Simulation summary

[PBEsol] monoclinic Ba3Au2Ge4 [C2/m], neutral interstitial He (He_i), periodic cell with 27 atoms: density of states within about 0.4 eV of the Fermi energy = 0.488 states/eV per atom
[r2SCAN+SOC] tetragonal W2MoGe2Si4 [I4mm]: density of states within about 0.4 eV of the Fermi energy = 0.137 states/eV per atom
[PBEsol] cubic TaNi4Cu [F-43m], Fe-for-Ni substitution (FeNi), 1/16 substitution: density of states within about 0.4 eV of the Fermi energy = 0.756 states/eV per atom, electron spin polarization in an energy window around E_F = -7.02 %, net μ_spin per cell = 1.372 μB, maximum local spin moment = 1.291 μB
[r2SCAN+SOC] YScRhPt [P4mm], neutral Pt vacancy, 32-atom cell: density of states within about 0.4 eV of the Fermi energy = 0.499 states/eV per atom